First-principles data

1. AlN (space group P63mc, no. 186), arsenic on the nitrogen sublattice at a threading edge dislocation with b = 1/3⟨11-20⟩, Burgers vector 1/3⟨11-20⟩, line along [0001], glide plane (1-100), core structure: 4 ring, one defect per 10.0 Å of line: r²SCAN d_min(As–X) in bulk, X = any neighboring atom, charge state 0 2.23 Å, Löwdin charge of As in the bulk, charge state 0 -0.50 e, relaxation volume Ω_rel in the bulk for charge state 0 17.6 Å³
2. Si(OH)3-OSi(OH)3 + 2 HF reaction (aqueous, Si-O cleavage, SiO2 cluster model), explicit solvation by 3 extra waters, 1 molar etchant in preassociated form, associative channel: ωB97M-V/SMD//B3LYP-D4 (remark: this method missed its lab check) product-complex free energy at 25 °C, referenced to the free reactants 9.0 kJ mol⁻¹
3. amorphous In-Ga-Zn oxide (In:Ga:Zn = 1:4:1), O atom (bonded to 3 Ga; 3.87 Å from the defect) at interstitial H (charge -1; as a hydroxyl; nearest metals Ga at 2.4 Å, Ga at 2.7 Å, In at 2.8 Å, In at 3.0 Å and Ga at 3.1 Å): r²SCAN (remark: not checked against measurements; a learned potential made the glass; metals trap two of the electrons, and in HSE06 such forms are almost never as stable as charge +1; without the cell's charged background, about 0.2 eV higher per unit of positive charge; with the core hole its sign may differ) O 1s binding energy shift in the initial-state approximation, relative to the O mean in the pristine film -0.54 eV, change in the atom's initial-state O 1s binding energy on introducing the defect 0.11 eV
4. the gas-phase ligand exchange IrH3F3 + AlH3 → IrH4F2 + AlH2F: PBE0-D3(BJ)//ωB97X-D3(BJ) (remark: not checked against measurements; a species has a lower, rearranged form; strong spin-orbit coupling is left out; a species is a high-lying quartet, not what would really form) 298 K reaction enthalpy -192.6 kJ mol⁻¹
5. pyridine-loss channel leading to AlF3⁻ in gas-phase DEA to AlF3·py, py: pyridine: CCSD(T)//ωB97X-D3(BJ) (remark: not checked against measurements) thermochemical threshold Eth(0 K) 0.92 eV
6. Cl/NH-terminated β-Si3N4(0001) (6.0 Cl/nm², 6.0 NH/nm²), etch step (*N)2(*NH)SiCl + HF(g) + HF(g) → (*N)2SiClF + *NH2 + HF(g) (HF breaking the Si-N back bond (to *NH), with a second HF as the proton's relay), periodic slab with a lateral area of 1.50 nm²: r2SCAN+rVV10 (remark: not checked against measurements; the path runs on past a lower adduct) ΣE(isolated products) − ΣE(isolated reactants) 1.29 eV, ΔE_rxn from isolated reactants to adsorbed products (before desorption) 0.98 eV, E_des of the gaseous product 0.32 eV
7. Pt2Si (space group I4/mmm, no. 139), unsupported 0.41-nm-thick nanosheet with (112) faces, made, 2-atomic-layer-thick film: RPBE on rescaled r2SCAN geometries (remark: not checked against measurements) formation energy per atom relative to the parent bulk crystal at 0 K 0.603 eV per atom, energy relative to bulk, normalised to the nominal surface area (T = 0 K) 1.24 J/m²
8. amorphous In-Ga-Zn-O (In:Ga:Zn = 2:3:1), O atom (bonded to 2 In and 1 Ga; 2.18 Å from the defect) at interstitial H (charge +1; as a hydroxyl; nearest metals Ga at 2.4 Å, Ga at 2.5 Å, Ga at 2.9 Å, Ga at 2.9 Å and In at 3.4 Å): r²SCAN (remark: such values missed their lab check; a learned potential made the glass) NQCC C_Q for ¹⁷O 3.50 MHz, quadrupolar asymmetry parameter ηQ 0.81
9. clean rutile TiO2(110) surface, O atom (in C2H3O2; bonded to C, and to Ti of the surface; one of 2 alike) of reacted acetic acid (split into C2H3O2 (on Ti) and H (on O)), at a coverage of 0.87/nm²: HSE06 ΔSCF on r2SCAN+rVV10 geometries (remark: not checked against measurements; other products may be lower) O 1s BE shift (reference: O attached to C in AcOH vapor) -0.27 eV
10. hydroxylated MgO(111), with 13.1 bridging OH per nm², W atom (bonded to 6 F, and to O of the surface) of intact adsorbed WF6, coverage 1.09 per nm²: r2SCAN ΔSCF on r2SCAN+rVV10 geometries (remark: its lab check passed, but had no case like this; its calibration, in a metal, may not carry over; at best metastable, as a reacted form is lower; a bond of the surface opens; less sure, as electrons probably drifted into a level that the hole pulls down; functionals disagree widely; less sure for a transition metal in a compound) W 4f7/2 binding energy (referenced to the vacuum level of the adsorbate-free surface, calibrated to one measured line) 39.59 eV
11. TiSi2 (space group P6222, no. 180), C40 phase, pure shear stress on the (0001) plane in the [-12-10] direction: r²SCAN linear-elastic shear modulus 101 GPa
12. the gas-phase dissociative ionization e⁻ + LaCl2(OtBu) → LaCl(OtBu)⁺ + Cl + 2 e⁻: ωB97M-V//ωB97X-D3(BJ) (remark: not checked against measurements) thermochemical threshold Eth(0 K) 10.52 eV
13. CO2 on Si(100)-(2×1) bearing a NH2–H pair on every dimer in the same-side (non-alternating) arrangement along the row, molecularly adsorbed at 0.85 per nm²: RPBE-D3//r2SCAN+rVV10 (remark: not checked against measurements; at best metastable, as a reacted form is lower in r2SCAN+rVV10) adsorption energy, negative when adsorption is favourable -0.22 eV
14. amorphous In-Ga-Zn-O (In:Ga:Zn = 2:1:3), Zn atom (bonded to 4 O; 3.08 Å from the defect) at an O vacancy holding one H (charge -1; as H on metal; the missing O was bonded to 2 In and 2 Zn; nearest metals Zn at 1.5 Å, In at 1.7 Å, Zn at 2.1 Å, In at 2.5 Å and In at 3.5 Å): r²SCAN (remark: not checked against measurements; a learned potential made the glass; it may ionize in a larger cell; metals trap two of the electrons, and in HSE06 such forms are almost never as stable as charge +1; without the cell's charged background, about 0.2 eV higher per unit of positive charge; with the core hole its sign may differ) Zn 1s binding energy shift in the initial-state approximation, relative to the Zn mean in the pristine film 0.07 eV, change in the atom's initial-state Zn 1s binding energy on introducing the defect 0.00 eV
15. an O vacancy with added N near the interface of La-doped HfO2/SiO2 on Si(001), 0.2 Å into the amorphous HfO2 from interface 2, the first interface of SiO2 with HfO2: HISS (remark: one site in one model; includes a wider rearrangement of the stack; a lower structure may be missing; not checked against measurements) energy change on passivation, with atoms exchanged with N2 molecules and the Fermi level at the centre of the silicon band gap (negative if energy is released) 1.12 eV, reaction energy for passivation by NH3 with release of 3/2 H2 (EF at Si mid-gap, negative = exothermic) 2.35 eV
16. amorphous In-Ga-Zn-O (In:Ga:Zn = 1:2:1), Ga atom (bonded to 4 O; 3.05 Å from the defect) at an O vacancy holding one H (charge +1; as H on metal; the missing O was bonded to 1 In and 2 Zn; nearest metals Zn at 1.9 Å, In at 1.9 Å, Zn at 1.9 Å, Ga at 3.5 Å and Ga at 3.7 Å): HSE06 on r2SCAN geometries (remark: such values missed their lab check; a learned potential made the glass; includes a lasting rearrangement of the glass; the sign means little, as η is near 1) C_Q(⁷¹Ga) -21.0 MHz
17. reaction Ir(cyclo[CCH2CH2CHCHCH2CH2CH])(MeCp)* → Ir(MeCp)* + cyclo[CCH2CH2CHCHCH2CH2CH]* on Ir(100): harmonic transition-state theory on optB88-vdW//rev-vdW-DF2 (remark: the same calculation in rev-vdW-DF2 missed its lab check on barriers; a much lower path may exist; no saddle, and the path may rise further) log10 of the backward rate constant in site⁻¹ s⁻¹ at 300 °C and unit coverages 0.1
18. CoSi2 (space group Fm-3m), Be migration by the interstitial mechanism: r²SCAN QTAIM charge of Be in the ground-state configuration 1.66 e, magnetic moment of Be in the lowest-energy state 0 Bohr magnetons, relaxation volume Ω_rel of the lowest-energy state 2.7 Å³, closest Be-Si contact in the lowest-energy structure 2.40 Å, closest Be-Co contact in the lowest-energy structure 2.59 Å
19. amorphous Al2O3 on the (-201) surface of β-Ga2O3, O atom (bonded to 1 H at 1.03 Å and 3 Ga at 1.92 to 2.17 Å; bonded to the added H; 5.6 Å into the β-Ga2O3 from the interface) at an O vacancy with added 2 H (charge +4; 2.5 Å into the β-Ga2O3 from the interface) in a stack: r2SCAN ΔSCF on HSE06 geometries (remark: atoms' shifts narrowly missed their lab check; one small model of the interface; the glass has partly ordered; includes a wider rearrangement of the stack; atoms move off their sites; the passivant doesn't stay bonded at the defect) core-level O 1s binding-energy shift relative to the mean line inside the β-Ga2O3 without the defect 2.83 eV
20. an O vacancy with 2 N in place of 2 O beside it near the interface of amorphous SiO2 on amorphous InGaZnO4, 6.4 Å into the amorphous InGaZnO4 from interface 1: r²SCAN (remark: one site in one model; a metastable level in HSE06; the glass itself may hold the carrier; a nearby site is lower; a lower state of another sort isn't counted; includes a wider rearrangement of the stack; an unsure charge correction; the same calculation in HSE06 missed its lab check) +4/+3 CTL referenced to the VBM of amorphous InGaZnO4 0.12 eV
21. Aurivillius-phase SrBi2Ta2O9 (space group Cmc21, no. 36), Al substituting for Ta (AlTa): r2SCAN with HSE06 band edges (remark: a further charge may be stable) max. stable charge state q 0.00 e, lowest thermodynamically stable charge state -2 e
22. bare GaAs(110), C atom (bonded to 3 H and Ga; C-Ga 2.01 Å; one of 2 alike) of intact adsorbed GaMe3, coverage 0.74 per nm²: PBEsol ΔSCF on r2SCAN+rVV10 geometries (remark: its lab check passed, but had no case like this; at best metastable, as a reacted form is lower) C 1s binding energy (referenced to the vacuum level of the adsorbate-free surface, calibrated to one measured line) 288.17 eV
23. wurtzite ZnO (space group P63mc), Tc on Zn's site, charge +1, spin 2, about Cs symmetry, nucleus: Tc with 5 O at 2.05 to 2.19 Å, part of the defect and with the most spin: PBEsol on HSE06 geometries spin density integrated over the atom's Voronoi cell 2.936 electrons
24. C interstitial near the Al2O3/4H-SiC(0001) interface, depth 0.5 Å in the amorphous Al2O3 from interface 2 with the C-face (000-1) 4H-SiC, bonds to 1 C and 3 Si when charged +2, to 2 Al, 1 C and 1 Si when charged -4: TASK (remark: one site in one model; a metastable level in HSE06; includes a wider rearrangement of the stack; involves a charge that breaks a bond of the interface's own; not converged with the cell's size; the same calculation in HSE06 missed its lab check) thermodynamic transition level ε(0/-1) relative to the 4H-SiC valence band maximum 1.66 eV, thermodynamic transition level ε(-1/-2) relative to the 4H-SiC valence band maximum 0.32 eV